CH3CH(CH2)NC(CH3)O adsorbed on Co(0001) | r2SCAN+rVV10//rev-vdW-DF2 (remark: the same calculation in rev-vdW-DF2 missed its lab check) | ΔE_form (ref. CH₄(g), NH₃(g), H₂O(g), H₂(g)) 4.21 eV
tailed-C7 adsorbed on Mo(321), tailed-C7: a ring of six bare carbon atoms with a seventh on it | r2SCAN+rVV10//rev-vdW-DF2 (remark: the same calculation in rev-vdW-DF2 missed its lab check) | formation energy w.r.t. CH₄(g) + H₂(g) 9.85 eV
CHCHCHC adsorbed on Al-terminated Al3Ti(110) | RPBE//rev-vdW-DF2 (remark: the same calculation in rev-vdW-DF2 missed its lab check) | formation energy w.r.t. CH₄(g) + H₂(g) 5.69 eV
peroxide O-O bond arising from self-trapping of holes (net charge +2) in the amorphous Ga₂O₃ network, on atoms within a few Å of an O site at the top of the valence band, originally bonded to Ga at 1.78 Å, Ga at 1.78 Å, Fermi level at the conduction band minimum, against the perfect film | DD-PBE0 (remark: a learned potential made the glass; not checked against measurements, and a related check on crystals missed; one site in one model) | formation energy in charge state +2 6.41 eV
substitutional Cl at the O site in low-density amorphous InGaZnO₄ (ρ = 4.75 g/cm³), O site with initial bond lengths O–Zn 1.95, 2.00, 2.05 Å and O–In 2.06 Å, Fermi level at the CBM, chemical potentials from ½Cl₂ and ½O₂ | HSE06 (relaxed in HSE06) (remark: a learned potential made the glass; not checked against measurements; one site in one model; includes a lasting rearrangement of the glass) | formation energy in charge state +1 1.46 eV | formation energy in charge state -1 1.67 eV
Mo((CH3)3CN)2(N(CH3)2)(NH3) adsorbed on Mo/N-terminated β-Mo2N(001) | rev-vdW-DF2 (remark: this method missed its lab check; the program warned about an electronic state; some starts fell apart, so it may be short-lived) | E_form using solid Mo and CH₄, NH₃ and H₂ gases as references 3.49 eV
CH₂ adsorbed on the Rh(111) surface precovered with 6.0 × 10^14 CH₃/cm², surface cell area 1.01 nm² | optB88-vdW//rev-vdW-DF2 (remark: the same calculation in rev-vdW-DF2 missed its lab check on clean surfaces; the search may have missed a lower arrangement of the layer) | formation energy w.r.t. CH₄(g) + H₂(g) 0.82 eV | ΔE_ads relative to the clean surface (positive = weaker adsorption) 0.06 eV
CCHCCO on Ru(101̄5) | r2SCAN+rVV10//rev-vdW-DF2 (remark: the same calculation in rev-vdW-DF2 missed its lab check) | ΔEf (vs. CH₄(g), H₂O(g), H₂(g)) 4.87 eV